Simulation summary

Formula  System  Theory  Principal ⁴⁷Ti hyperfine value (smallest in size) [MHz]  Principal ⁴⁷Ti hyperfine value (middle in size) [MHz]  Principal ⁴⁷Ti hyperfine value (largest in size) [MHz]  Core-polarization part of the isotropic ⁴⁷Ti hyperfine coupling [MHz]
rutile TiO2  aluminum–vacancy defect pair (AlTi–VO), charge +2, spin 1/2, about C1 symmetry, nucleus: Ti with 6 O at 1.87 to 2.18 Å, 2.18 Å from the atom with the most spin  HSE06  2.46  2.76  2.96  -0.81